Computed values

Compound  Space group  Theory  Remark  Electron band mass [m_0]
NaLiGe2Ta2O10  C2  PBE  -  0.60
monoclinic GeP  C2/m  rev-vdW-DF2  doubtful  0.36
Cd2Zn2TeSe3  Fmm2  PBE  -  0.06
potassium silver gold arsenide (K4AgAuAs2)  C2/m  mBJ  -  0.45